DFT results

The C_O-N_O complex in ferroelectric orthorhombic HfO2 (charge 0, at a 4-fold site of O, C1 symmetry, atom: the defect's C, with 1 N, 4 Hf and 2 O as neighbours) was studied in r2SCAN, where its single-atom (Einstein) wavenumber (stiffest axis, with all other atoms held) equals 785 cm-1, its single-atom (Einstein) wavenumber (middle axis, with all other atoms held) equals 703 cm-1 and its single-atom (Einstein) wavenumber (softest axis, with all other atoms held) equals 468 cm-1.
Within RPBE at r2SCAN's lattice, the B_Si-S_C complex in 4H-SiC (space group P63mc, no. 186) (4H polytype, charge +1, Cs symmetry, atom: the defect's B, with 3 C and 1 S as neighbours) is found to have a single-atom (Einstein) wavenumber (stiffest axis, with all other atoms held) of 703 cm-1.
The B_C-N_C complex in cubic diamond (C) (charge -1, Cs symmetry, atom: the defect's B, with 1 N and 3 C as neighbours) was studied in r2SCAN, where its single-atom (Einstein) wavenumber (stiffest axis, with all other atoms held) equals 1026 cm-1, its single-atom (Einstein) wavenumber (middle axis, with all other atoms held) equals 1010 cm-1 and its single-atom (Einstein) wavenumber (softest axis, with all other atoms held) equals 970 cm-1.
Ta on Hf's site next to interstitial H in HfZrO4 (space group Pc) (polar orthorhombic phase, Hf and Zr in alternate (001) planes, charge -1, C1 symmetry, atom: the defect's H, with 1 Ta, 1 Zr, 3 O and 1 Hf as neighbours) was studied in r2SCAN, where its single-atom (Einstein) wavenumber (stiffest axis, with all other atoms held) equals 1650 cm-1, its single-atom (Einstein) wavenumber (middle axis, with all other atoms held) equals 1434 cm-1 and its single-atom (Einstein) wavenumber (softest axis, with all other atoms held) equals 967 cm-1.
The Ge_Si-Li_i complex in diamond cubic Si (charge +1, C3v symmetry, atom: the defect's Li, with 1 Ge and 9 Si as neighbours) was studied in r2SCAN, where its single-atom (Einstein) wavenumber (stiffest axis, with all other atoms held) equals 401 cm-1, its single-atom (Einstein) wavenumber (middle axis, with all other atoms held) equals 392 cm-1, its single-atom (Einstein) wavenumber (softest axis, with all other atoms held) equals 391 cm-1 and its single-atom (Einstein) wavenumber (stiffest axis, with all other atoms held, 64-site cell, one k-point) equals 403 cm-1.
The Li_Ga-H_i complex in monoclinic Ga2O3 (charge 0, at a 4-fold site of Ga, C1 symmetry, atom: the defect's Li, with 4 O and 1 H as neighbours) was studied in r2SCAN (remark: a nearby empty level may soften the modes too much), where its single-atom (Einstein) wavenumber (stiffest axis, with all other atoms held) equals 615 cm-1, its single-atom (Einstein) wavenumber (middle axis, with all other atoms held) equals 505 cm-1 and its single-atom (Einstein) wavenumber (softest axis, with all other atoms held) equals 411 cm-1.
The Sc_Ga-Si_Ga complex in wurtzite GaN (charge +1, C1 symmetry, atom: the defect's Si, with 4 N as neighbours) was studied in r2SCAN, where its single-atom (Einstein) wavenumber (stiffest axis, with all other atoms held) equals 559 cm-1, its single-atom (Einstein) wavenumber (middle axis, with all other atoms held) equals 541 cm-1 and its single-atom (Einstein) wavenumber (softest axis, with all other atoms held) equals 524 cm-1.
Within r2SCAN, the Si_La-Si_La complex in A-type La2O3 (charge 0, C1 but nearly Cs symmetry, atom: the defect's Si with the longer distance to its nearest O, with 3 O and 1 La as neighbours) is found to have a single-atom (Einstein) wavenumber (stiffest axis, with all other atoms held) of 490 cm-1, a single-atom (Einstein) wavenumber (middle axis, with all other atoms held) of 471 cm-1 and a single-atom (Einstein) wavenumber (softest axis, with all other atoms held) of 355 cm-1.
Within RPBE at r2SCAN's lattice, Mg_Al in alpha-Al2O3 (charge -1, C3 symmetry, atom: the defect's Mg, with 6 O as neighbours) is found to have a single-atom (Einstein) wavenumber (stiffest axis, with all other atoms held) of 454 cm-1.
The Bi_Ge-S_Ge complex in diamond-cubic Ge (space group Fd-3m, no. 227) (at the measured lattice, charge +1, C3v symmetry, atom: the defect's S, with 3 Ge as neighbours) was studied in HSE06, where its single-atom (Einstein) wavenumber (stiffest axis, with all other atoms held, 64-site cell, one k-point) equals 273 cm-1.
Within PBEsol at r2SCAN's lattice, the Be_Al-Zr_Al complex in wurtzite AlN (charge +1, C1 symmetry, atom: the defect's Be, with 3 N as neighbours) is found to have a single-atom (Einstein) wavenumber (stiffest axis, with all other atoms held) of 675 cm-1.
A vacancy of O next to interstitial H in cubic Sc2O3 (space group Ia-3) (charge +1, C1 symmetry, atom: the defect's H, with 4 Sc and 4 O as neighbours) was studied in r2SCAN (remark: the H fills the vacancy), where its single-atom (Einstein) wavenumber (stiffest axis, with all other atoms held) equals 1140 cm-1, its single-atom (Einstein) wavenumber (middle axis, with all other atoms held) equals 943 cm-1 and its single-atom (Einstein) wavenumber (softest axis, with all other atoms held) equals 853 cm-1.